Calculated properties

At the DFT-HSE06 level, HfMnPtRh [F-43m, no. 216] (remark: doubtful: the cell is unstable against strain in DFT) shows a second-order elastic constant C11 of 119.0 GPa, a second-order elastic constant C12 of 211.5 GPa and a second-order elastic constant C44 of 91.90 GPa. At the PET-MAD-S 1.6 (machine-learned potential) level, LaTaAs [P4/nmm] shows a second-order elastic constant C11 of 113.9 GPa, a second-order elastic constant C12 of 113.9 GPa, a second-order elastic constant C13 of 33.94 GPa, a second-order elastic constant C33 of 92.17 GPa and a second-order elastic constant C44 of 36.89 GPa. According to PET-MAD-S 1.6 (machine-learned potential), LiClF2 [P63/mmc, no. 194] (remark: doubtful: the cell is unstable against strain in DFT) has a second-order elastic constant C11 of 51.53 GPa, a second-order elastic constant C12 of 15.33 GPa, a second-order elastic constant C13 of 21.12 GPa, a second-order elastic constant C33 of 163.3 GPa and a second-order elastic constant C44 of -9.52 GPa. At the SevenNet-0 (machine-learned potential) level, Rb3LuCl6 [R-3] shows a second-order elastic constant C11 of 21.77 GPa, a second-order elastic constant C12 of 13.74 GPa, a second-order elastic constant C13 of 9.28 GPa, a second-order elastic constant C33 of 24.16 GPa and a second-order elastic constant C44 of 1.60 GPa. According to SevenNet-0 (machine-learned potential), CuAu2NiIn [P3m1, no. 156] has a second-order elastic constant C11 of 126.5 GPa, a second-order elastic constant C12 of 102.7 GPa, a second-order elastic constant C13 of 89.78 GPa, a second-order elastic constant C33 of 129.0 GPa and a second-order elastic constant C44 of -1.78 GPa. At the SevenNet-l3i5 (machine-learned potential) level, La2FeCoO6 [R-3, no. 148] shows a second-order elastic constant C11 of 153.8 GPa, a second-order elastic constant C12 of 94.54 GPa, a second-order elastic constant C13 of 52.90 GPa, a second-order elastic constant C33 of 181.5 GPa and a second-order elastic constant C44 of -2.17 GPa. According to DFT-PBEsol, Rb2LuGaCl6 [R-3, no. 148] (remark: doubtful: the cell is unstable against strain in DFT) has a second-order elastic constant C11 of 29.38 GPa, a second-order elastic constant C12 of 23.18 GPa, a second-order elastic constant C13 of 13.46 GPa, a second-order elastic constant C33 of 19.71 GPa and a second-order elastic constant C44 of -8.53 GPa. At the DFT-PBEsol level, InZn2 [R-3m, no. 166] (remark: doubtful: the cell is unstable against strain in DFT) shows a second-order elastic constant C11 of 47.08 GPa, a second-order elastic constant C12 of 63.32 GPa, a second-order elastic constant C13 of 46.35 GPa, a second-order elastic constant C33 of 90.62 GPa and a second-order elastic constant C44 of 19.83 GPa.